[r2SCAN] a-InGaZnO4 at a low density of 5.53 g/cm³, O atom (bonded to 1 In and 2 Ga; 3.28 Å from the defect) at interstitial H (charge +1; as a hydroxyl; nearest metals Ga at 2.4 Å, Ga at 2.5 Å, In at 2.7 Å, Ga at 2.8 Å and In at 3.5 Å) (remark: not checked against measurements; a learned potential made the glass; without the cell's charged background, about 0.2 eV higher per unit of positive charge; with the core hole its sign may differ): initial-state O 1s binding-energy shift (relative to its element's mean in the defect-free film) = 0.15 eV, initial-state O 1s binding-energy shift (relative to the same atom without the defect) = 0.06 eV